Simulation summary

formula; space group; system; theory; average volume per atom [Å^3/atom]
W2Ta3; Fmmm, No. 69; -1% uniaxial deformation along [100]; r²SCAN; 17.0
CABB; P4/mmm, No. 123; P4/mmm site ordering, fraction of unlike pairs = 33%; GGA-PBEsol; 36.1
CdZnO2; P3m1; +2% biaxial strain in the (0001) plane; GGA-PBE; 14.8
RuNiGe2; P4/mmm, No. 123; (001)-plane biaxial strain: -1.5%; SevenNet-0 (machine-learned potential); 13.8
EuRu4Sb12; Im-3; -; PBE+U; 24.4
Mo4SSe7; Pm; +2.4% uniaxial strain along [100]; PBE+D3(BJ); 19.7
ZrSiC2; P3m1; -; PET-OMat-S (machine-learned potential); 13.5
Sr2AgO4; I4/mmm, No. 139; +1.5% uniaxial deformation along [100]; PET-OMat-S (machine-learned potential); 15.1
Sr2SnRuO6; C2/m, No. 12; -; GGA-PBEsol; 12.6
TiMoS2Te2; P-6m2, No. 187; (0001)-plane biaxial strain: -0.75%; PBE+D3(BJ); 20.5
CoNiGeSi; Pm, No. 6; -; MACE-MPA-0 (machine-learned potential); 12.6
Sn2PtS4Se2; P3m1, No. 156; at a pressure of 4 GPa; PET-OMAD-S+D3(BJ) (machine-learned potential); 18.8